First-principles data

HfTa₂Al₂, (100)-oriented film, around 11 Å in thickness, indices relative to the ordered structure's axes, outermost Al exchanged for Ga by HSE06 hybrid DFT → calculated energy band gap 0.00 eV
Ba₂RhPdGa (P4/nmm), (100)-oriented surface, t_film = 8.9 Å by HSE12 → calculated energy band gap 0.00 eV
Cs₂PbSn₂Te₄ (C2/m) by r2SCAN+rVV10 → calculated energy band gap 0.93 eV
Ru3Ni (P-6m2), (11-20) surface, 4.0 Å film by HISS → calculated energy band gap 0.00 eV